rutile GeO2 (space group P42/mnm), interstitial vanadium (V, which isn't a vacancy), in the lowest form on its migration path by DFT-HSE06 (remark: the supercell may bias an open shell's anisotropy; not checked against measurements) => lowest principal value of the elastic dipole (positive if it expands the crystal) (charge +3, Fermi level at the valence band top) 13.3 eV, middle principal value of the elastic dipole (positive if it expands the crystal) (charge +3, Fermi level at the valence band top) 27.0 eV, highest principal value of the elastic dipole (positive if it expands the crystal) (charge +3, Fermi level at the valence band top) 42.2 eV
initially bare TiN(100), then modified (added O: 8.4 per nm²), recoil ejection of TiO from the surface, kick along the outward normal to the group TiO as a whole with ligands that it shared with its neighbours, which has 5 Ti-N and 1 O-Ti bonds to the surface and whose Ti lies 1.80 Å below the highest atom, 0.71 nm² cell at 0 K by r2SCAN molecular dynamics (remark: not checked against measurements) => outward kinetic energy left to the TiO once it has escaped (estimated after a recoil of 13.85 eV) 0.41 eV, outward kinetic energy left to the TiO once it has escaped (estimated after a recoil of 14.61 eV) 1.44 eV
Sc_Cu substitutional defect at the Σ5(310)[001] STGB in fcc Cu, 0.20 nm² of boundary per Sc atom, tensile test along the boundary normal at T = 0 K, in-plane lattice constants held fixed, 40-site bicrystal, shortest in-plane dimension 3.6 Å, boundary separation 12 Å, zero strain at the length of the solute-free bicrystal by DFT-r2SCAN => distance between the Cu-Cu neighbours that the load stretches most (at the highest stress) 3.70 Å, radius of the largest void, to the nearest nucleus (at the highest stress) 2.1 Å, largest lateral slip between neighbouring atoms (at the highest stress) 0.4 Å
hafnium zirconium oxide (HfZrO<sub>4</sub>) (space group Pc), F-N pair (F<sub>O</sub>–N<sub>O</sub>), polar orthorhombic phase, Hf and Zr in alternate (001) planes, charge -1, spin 1/2, on the O site with 1 Hf and 2 Zr at a mean 2.11 Å and the O site with 2 Hf and 2 Zr at a mean 2.19 Å, about C1 symmetry, nucleus: N with 2 Zr at 2.09 to 2.21 Å and 2 Hf at 2.11 to 2.17 Å, part of the defect, 4.65 Å from the atom with the most spin by DFT-HSE06 => principal ¹⁴N hyperfine value (smallest in size) 0.03 MHz, principal ¹⁴N hyperfine value (middle in size) -0.06 MHz, principal ¹⁴N hyperfine value (largest in size) -0.07 MHz, core-polarization part of the isotropic ¹⁴N hyperfine coupling 0.01 MHz